According to PBE+D3(BJ), GeF2 (Pnma, No. 62) (+0.75% (001) biaxial strain) has a calculated band gap of 4.12 eV.
At the r2SCAN+D3(BJ) level, MgSn5O6 (P4mm, No. 99) shows a calculated band gap of 0.57 eV.